First-principles data

We ran DFT-PBE on Cd3SSe2(100) surface in I-4m2 (6.5 Å slab) and found that its conduction band minimum below the vacuum level is 4.21 eV.

When the (11-20) surface of Ga3Al2Sb5 in R3m (8.8 Å film) is calculated with DFT-PBE, the conduction band minimum below the vacuum level is 3.94 eV.

When lead incorporated on the germanium sublattice in a sheet of GeS (substitution level 1/16) is calculated with DFT-PBE (remark: doubtful), the conduction band minimum below the vacuum level is 3.37 eV.

We ran DFT-PBE on diamond-cubic Ge(111) surface (16.4 Å slab, dangling bonds saturated with H) and found that its conduction band minimum below the vacuum level is 3.75 eV.

We ran DFT-r2SCAN on ordered Sc0.75Al0.25N(100) surface in I4/mmm (6.6 Å slab) and found that its conduction band minimum below the vacuum level is 2.74 eV.

When ordered Ge0.25Si0.75O2(010) surface in Immm (9.0 Å slab) is calculated with DFT (LDA), the conduction band minimum below the vacuum level is 5.07 eV.

We ran DFT-HSE06 on a (110) thin film of AlP (about 8 Å thick, with arsenic in place of the outermost phosphorus) and found that its conduction band minimum below the vacuum level is 4.06 eV.

We ran HSE06@PBE on rhombohedral LiNbO3(11-20) surface in R3c (5.1 Å slab) and found that its conduction band minimum below the vacuum level is 1.96 eV. In experiments on LiNbO3 (R3c), the electron affinity is 1.5 eV.

We ran DFT-PBE on the (110) surface of GaPO4 in C2221 (5.0 Å film) and found that its conduction band minimum below the vacuum level is 3.54 eV.

We ran DFT (LDA) on an atomically thin sheet of PbAs2Se2Te2 in R-3m (1-layer slab) and found that its conduction band minimum below the vacuum level is 4.77 eV.

When the (11-20) surface of hexagonal Li3P in P63/mmc (6.3 Å film) is calculated with DFT-PBE, the conduction band minimum below the vacuum level is 3.09 eV.

When Sc2InY2N5(010) surface in Immm (7.0 Å slab) is calculated with DFT (LDA), the conduction band minimum below the vacuum level is 3.45 eV.

When a (11-20) thin film of ZnSiCS (approximately 8 Å thick, indexed in the ordered unit cell, with O on the outermost S sites) is calculated with HSE06@PBE, the conduction band minimum below the vacuum level is 3.68 eV.

When the (110) surface of 3C-SiC in F-43m (7.7 Å film, hydrogen-capped) is calculated with revPBE, the conduction band minimum below the vacuum level is 2.92 eV.

We ran HSE06@PBE on a (100) thin film of Ga2O3 (about 12 Å thick, with indium in place of the outermost gallium) and found that its conduction band minimum below the vacuum level is 4.19 eV.

When the (010) surface of In3Al2GaP3As3 in Cm (12.3 Å film) is calculated with PBE0@PBE, the conduction band minimum below the vacuum level is 3.53 eV.

We ran DFT-PBE on the (11-20) surface of InGa2As2Sb in P3m1 (6.4 Å film) and found that its conduction band minimum below the vacuum level is 4.49 eV.

We ran DFT (LDA) on the (11-20) surface of InGaAs2 in P3m1 (4.2 Å film) and found that its conduction band minimum below the vacuum level is 3.81 eV.

We ran DFT-r2SCAN on an atomically thin sheet of FeCl3 (remark: not the ground state) and found that its conduction band minimum below the vacuum level is 6.56 eV.

When a sheet of Sb2SeTe2 in R3m (1 layer) is calculated with PBE+D3(BJ) (remark: doubtful), the conduction band minimum below the vacuum level is 4.00 eV.

When the (11-20) surface of CsICl2 in R-3m (6.0 Å film) is calculated with HSE06@PBE, the conduction band minimum below the vacuum level is 3.35 eV.

We ran HSE06@PBE on GaBO2S(010) surface in Ima2 (13.5 Å slab) and found that its conduction band minimum below the vacuum level is 4.76 eV.

When ordered Ge0.5Si0.5O2(100) surface in P2_1 (8.8 Å slab) is calculated with HSE06@PBE, the conduction band minimum below the vacuum level is 3.80 eV.

When an atomically thin sheet of BiSbSeTe2 in R3m (3 monolayers) is calculated with revPBE+D3(BJ) (remark: doubtful), the conduction band minimum below the vacuum level is 4.60 eV.